Computed values

RhCl(CO)$_2$ on H-precovered Rh(211) (11.2 H/nm²), A = 1.07 nm² by rev-vdW-DF2 → nearest-neighbour distance from adsorbate Rh to surface Rh 2.69 angstrom, nearest-neighbour C_ads–Rh_surf distance 2.06 angstrom, nearest-neighbour Cl_ads–Rh_surf distance 2.42 angstrom, largest Rh-C bond length inside the adsorbate 2.13 angstrom, largest C-O bond length inside the adsorbate 1.18 angstrom, Rh–Cl bond length in the adsorbate 2.42 angstrom